Computed values

LDA predicts that Mn at the Σ19 (331)[1-10] symmetric tilt CSL boundary in fcc Cu (substituted for Cu, areal solute concentration 3.59 atoms/nm²) has a Mn impurity moment of 3.22 Bohr magnetons. r²SCAN predicts that a Σ5 (001) coincidence-site-lattice twist boundary decorated with manganese in body-centred cubic molybdenum (substituted for Mo, areal solute concentration 2.01 atoms/nm²) (remark: the functionals differ on the solute's moment) has a Mn impurity moment of 2.81 Bohr magnetons.